Simulation summary

crystal; space group; case; method; remark; result
clean Ru(0001) surface; -; "reaction Mo(PhEt)2 → C16H19Mo* + H* (by C-H scission; Mo(PhEt)2 = bis(ethylbenzene)molybdenum), A = 1.01 nm² per cell"; rev-vdW-DF2//r²SCAN+rVV10; "r2SCAN+rVV10 missed its lab check on barriers; crowded by its periodic images; the adsorbed molecule has a nearly broken bond"; activation barrier (from the adsorbed state) 0.29 eV
gas-phase dissociation Si(OMe)3(StBu) → Si(OMe)2(StBu) + OCH3; -; -; PBE0-D3(BJ)//ωB97X-D3(BJ); not checked against measurements; bond dissociation energy at 0 K 4.85 eV
unmodified TiN (100) surface; -; ordered monolayer of the thiol C12H10S (R-SH → RS* + ½ H2, R = biphenyl-4-yl), 3.2 molecules per square nanometre, with 2 in the computational cell; BEEF-vdW on rev-vdW-DF2 geometries; "this kind of calculation missed its lab check; such changes were mostly too negative"; change in work function on coating 0.97 eV
titanium trialuminide; I4/mmm; lithium diffusion via vacancies, on the Al sublattice, in a pair with one Al vacancy; RPBE on r²SCAN geometries; "not checked against measurements; an upper bound; activation energies built on it missed their lab check"; "migration barrier (within the (001) plane) 1.19 eV; upper bound on the migration barrier (in all three dimensions) 1.47 eV; top of the highest hop in which the guest moves (above the lowest guest-vacancy pair) 0.88 eV"
N vacancy near the amorphous Al2O3/amorphous Si3N4 interface; -; mixed Al/Si coordination (2 Al, 2 Si), 0.2 Å inside a-Si3N4 from interface 2; HISS; "one site in one model; a metastable level in HSE06; the same calculation in HSE06 missed its lab check"; transition level above valence band of amorphous Si3N4 (+1/0) 2.00 eV
gas-phase dissociation HfF4(OH2)⁺ (in loosely held pieces) → HfF4 + H2O⁺; -; -; ωB97M-V//ωB97X-D3(BJ); "not checked against measurements; DFT may falsely share the charge between the ion's pieces"; dissociation energy at 0 K 1.28 eV
the gas-phase dissociation [AlI3]2 → AlI3 + AlI3; -; -; B2GP-PLYP-D3(BJ)//ωB97X-D3(BJ); not checked against measurements; bond dissociation energy at 0 K 1.23 eV
MoOBr3 adsorbed on Mo(111); -; -; RPBE//rev-vdW-DF2; "the same calculation in rev-vdW-DF2 missed its lab check; some starts fell apart, so it may be short-lived"; "adsorption energy (negative if bound) -3.79 eV; formation energy (against Mo(s), HBr(g), H2O(g) and H2(g)) -4.71 eV"
gas-phase reaction Hf(CH3O)3Cp + Si(O)(OSiH3)2 → Hf(OSi(OSiH3)2(cyclo[CHCHCHCHCH]))(CH3O)3; -; "second reactant: a molecular model of a silanone, which is an Si=O; surface modeled: silica"; ωB97X-D3(BJ); -; "Hf-C distance (reacting bond in the first reactant) 2.51 Å; Hf-C Mayer bond order (reacting bond in the first reactant) 1.56; Hirshfeld charge on the Hf in the first reactant 0.73 e"
initially clean Pt(111) after adsorption of 1.2 H atoms per nm²; -; surface area of 0.80 nm² per cell; rev-vdW-DF2//r²SCAN+rVV10; "r2SCAN+rVV10 missed its lab check on level shifts; r2SCAN+rVV10's magnetism here may be an artefact"; "work function 5.86 eV; change in work function from the unmodified surface -0.07 eV"
freestanding (112)-oriented tetragonal ZrO2 (P42/nmc) thin film with a thickness of 6 cation layers; -; hkl relative to a 3.6 Å × 3.6 Å × 5.2 Å cell, unpassivated, symmetry enforced; r²SCAN+rVV10; "the same calculation in HSE06 missed its lab check; keeps its phase only while its symmetry is held; the k-mesh can miss a band edge"; ionisation energy (from the bulk band edge, mean of both faces) 6.30 eV
the Σ35 (513)[11-2] symmetric tilt grain boundary in bcc W; -; -; PBEsol + SOC + Landauer transport; the same calculation in r2SCAN missed its lab check; "specific resistance 1.52 fΩ m²; mean electron reflection probability 54.3 %; Landauer conductance per area 0.3571 ×10¹⁵ S/m²"